HSE06 on r²SCAN geometries predicts that an O atom (bonded to 1 In and 2 Zn; 2.96 Å from the defect) at an O vacancy holding one H (charge +1; as H on metal; the missing O was bonded to 2 Ga and 1 Zn; nearest metals Ga at 1.7 Å, Ga at 1.9 Å, Zn at 2.3 Å, Ga at 3.6 Å and In at 3.8 Å) in low-density a-InGaZnO$_{4}$ (ρ = 4.75 g/cm³) (remark: such values missed their lab check; a learned potential made the glass) has a C_Q(¹⁷O) of 5.70 MHz. LAK on r²SCAN geometries gives an O atom (bonded to 3 Ga; 2.50 Å from the defect) at an O vacancy holding one H (charge -1; as H on metal; the missing O was bonded to 1 In and 2 Ga; nearest metals Ga at 1.7 Å, In at 1.8 Å, Ga at 2.3 Å, Ga at 3.2 Å and Ga at 3.3 Å) in amorphous phase of In-Ga-Zn-O with 1:4:1 cation stoichiometry (remark: such values missed their lab check; a learned potential made the glass; metals trap two of the electrons, and in HSE06 such forms are almost never as stable as charge +1) a C_Q(¹⁷O) of 5.50 MHz. r2SCAN gives an O atom (bonded to 2 Ga and 2 Zn at 1.91 to 2.17 Å) in amorphous phase of In-Ga-Zn-O with 1:3:2 cation stoichiometry (quenched, defect-free, sample ID 3) (remark: such values missed their lab check; a learned potential made the glass; the sign means little, as η is near 1) a C_Q(¹⁷O) of 2.97 MHz and an EFG asymmetry parameter η of 0.96. r²SCAN with semicore states predicts that an O atom (bonded to 2 In and 1 Ga at 1.86 to 2.19 Å) in amorphous phase of In-Ga-Zn-O with 2:2:1 cation stoichiometry (quenched, defect-free, sample ID 8) (remark: such values missed their lab check; a learned potential made the glass; the sign means little, as η is near 1) has a C_Q(¹⁷O) of -4.12 MHz.